Computed values

r2SCAN+rVV10 predicts that Ba2N2I (#15) has an average Bader volume of Ba of 27.5 Å3, an average Bader volume of N of 15.7 Å3 and an average Bader volume of I of 47.3 Å3.
r2SCAN+rVV10 predicts that C2H14F4O5SZr (#2) has an average Bader volume of Zr of 9.6 Å3, an average Bader volume of H of 3.5 Å3, an average Bader volume of C of 10.7 Å3, an average Bader volume of O of 17.7 Å3, an average Bader volume of S of 14.6 Å3 and an average Bader volume of F of 15.5 Å3.
r²SCAN predicts that CeMgTl (#189) has an average Bader volume of Ce of 25.6 Å3, an average Bader volume of Mg of 10.3 Å3 and an average Bader volume of Tl of 47.8 Å3.
r²SCAN predicts that WFeNi14 (P4/mmm) has an average Bader volume of W of 13.2 Å3, an average Bader volume of Fe of 9.9 Å3 and an average Bader volume of Ni of 10.8 Å3.